Compound; Symmetry; Case; Functional; Effective mass of electrons [m₀]
rhombohedral Ba3AsPO8; R3m, rhombohedral; -; GLLB-SC; 0.59
rhombohedral MnSbS3; R-3, rhombohedral; -; r2SCAN+rVV10; 1.00
hexagonal AgLa3GeS7; P6_3, hexagonal; under biaxial strain of +2% in the (0001) plane; DFT (PBE); 1.22
YInAlN3; P21; +1.2% shear strain between [100] and [010]; DFT (PBE); 0.39